Simulation summary

r²SCAN run on amorphous InGaZnO4 (cooled at 270 K/ps), Zn atom (neighbours O at 1.93, 1.94 and 2.01 Å; nearest metal Ga at 2.71 Å; 2.25 Å from the defect) at an O vacancy holding one H (charge 0; as H on metal; the missing O was bonded to 1 In, 1 Ga and 1 Zn; nearest metals Ga at 1.3 Å, Zn at 2.2 Å, In at 2.3 Å, In at 3.1 Å and Ga at 3.5 Å) (remark: a learned potential made the glass; it may ionize in a larger cell; this form is never the stable one in HSE06) finished: net s spin on the atom (in its PAW sphere) = 0.026 electrons, net p spin on the atom (in its PAW sphere) = 0.035 electrons, net d spin on the atom (in its PAW sphere) = 0.019 electrons
HSE06 on r²SCAN geometries run on amorphous multicomponent oxide with In, Ga and Zn cations in a mole ratio of 4:2:3, O atom (neighbours Zn at 1.98 Å (which has 4 O), Zn at 2.03 Å (4 O), In at 2.10 Å (3 O), In at 2.17 Å (4 O); 2.88 Å from the defect) at an O vacancy holding one H (charge 0; as H on metal; the missing O was bonded to 2 In and 1 Zn; nearest metals Zn at 1.8 Å, In at 1.8 Å, In at 3.3 Å, Ga at 3.5 Å and In at 3.5 Å) (remark: a learned potential made the glass; it may ionize in a larger cell; this form is never the stable one in HSE06) finished: net s spin on the atom (in its PAW sphere) = 0.009 electrons, net p spin on the atom (in its PAW sphere) = 0.065 electrons
HSE06 on r²SCAN geometries run on amorphous gallium zinc oxide with an atomic Ga:Zn ratio of 1:2, Ga atom (neighbours O at 1.83, 1.89 and 1.93 Å; nearest metal Zn at 2.74 Å; 2.14 Å from the defect) with the most spin in its sphere at an O vacancy holding one H (charge 0; as H on metal; the missing O was bonded to 2 Ga and 1 Zn; nearest metals Zn at 1.7 Å, Ga at 2.1 Å, Ga at 2.1 Å, Ga at 3.4 Å and Zn at 3.4 Å) (remark: a learned potential made the glass; it may ionize in a larger cell; this form is never the stable one in HSE06) finished: net s spin on the atom (in its PAW sphere) = 0.170 electrons, net p spin on the atom (in its PAW sphere) = 0.118 electrons, net d spin on the atom (in its PAW sphere) = 0.004 electrons
LAK on r²SCAN geometries run on amorphous gallium zinc oxide with an atomic Ga:Zn ratio of 2:1, Ga atom (neighbours O at 1.83, 1.85 and 1.94 Å; nearest metal Zn at 2.84 Å; 1.85 Å from the defect) with the most spin in its sphere at an O vacancy (charge +1; the missing O was bonded to 2 Ga and 1 Zn; nearest metals Ga at 1.9 Å, Zn at 2.5 Å, Zn at 2.9 Å, Ga at 3.2 Å and Ga at 3.5 Å) (remark: a learned potential made the glass; this form is never the stable one in HSE06) finished: net s spin on the atom (in its PAW sphere) = 0.142 electrons, net p spin on the atom (in its PAW sphere) = 0.102 electrons, net d spin on the atom (in its PAW sphere) = 0.003 electrons
LAK on r²SCAN geometries run on amorphous indium zinc oxide with an atomic In:Zn ratio of 1:2, Zn atom (neighbours O at 1.90, 1.91 and 1.94 Å; nearest metal In at 2.97 Å; 1.89 Å from the defect) at an O vacancy with one H 2.0 Å away (charge 0; as H on metal; the missing O was bonded to 2 In and 2 Zn; the metals nearest to the vacant site are Zn at 1.9 Å, In at 2.0 Å, In at 2.2 Å, Zn at 3.0 Å and Zn at 3.3 Å) (remark: a learned potential made the glass; it may ionize in a larger cell; this form is never the stable one in HSE06) finished: net s spin on the atom (in its PAW sphere) = 0.013 electrons, net p spin on the atom (in its PAW sphere) = 0.025 electrons, net d spin on the atom (in its PAW sphere) = 0.013 electrons
HSE06 on r²SCAN geometries run on amorphous multicomponent oxide with In, Ga and Zn cations in a mole ratio of 3:2:1, O atom (neighbours Ga at 1.85 Å (which has 3 O), In at 2.04 Å (6 O), In at 2.28 Å (6 O); 3.04 Å from the defect) at an O vacancy holding one H (charge 0; as H on metal; the missing O was bonded to 2 In, 1 Ga and 1 Zn; nearest metals Zn at 1.9 Å, Ga at 2.0 Å, In at 2.5 Å, In at 3.0 Å and In at 3.6 Å) (remark: a learned potential made the glass; it may ionize in a larger cell; this form is never the stable one in HSE06) finished: net s spin on the atom (in its PAW sphere) = 0.008 electrons, net p spin on the atom (in its PAW sphere) = 0.034 electrons